Simulation summary

With r²SCAN, we obtain for Mn₂RuC₆N₆ [P3̄1m] (remark: doubtful) a harmonic mean of the directional hole effective masses of 1.450 mₑ. Calculations on Sr₂NH (strontium nitride hydride) [Fd3̄m] with r²SCAN yield a heat of formation of -0.78 eV per atom. With AM05, we obtain for Ca2AgBiTe4 [P2/m] a harmonic mean of the directional hole effective masses of 0.270 mₑ. With PET-OMAD-S (machine-learned potential), we obtain for KHgBr₃ [Pm3̄m] (remark: without LO-TO splitting) a highest-frequency Γ mode without LO–TO splitting of 158 cm⁻¹. Calculations on C₁₀H₄Br₂N₄S₄ [P2₁/c] (under an applied pressure of 1 GPa) with r²SCAN+D3(BJ) yield a longest S bond length in the first coordination shell of 1.727 Å and a change in cell volume of -6.564 %. Calculations on KYbBr₃ [Pm3̄m] (biaxial ε∥ = +0.75%, (111) plane) with r²SCAN+SOC yield an average electron effective mass of 0.38 mₑ. Calculations on Ba₄NiNbO₈ [Cmmm] with r²SCAN yield a largest local magnetic moment (spin contribution) of 0.994 μB. Calculations on Hg₂GeS₄ [I4̄2m] with GW (G0W0@r²SCAN) yield a calculated band gap of 2.16 eV.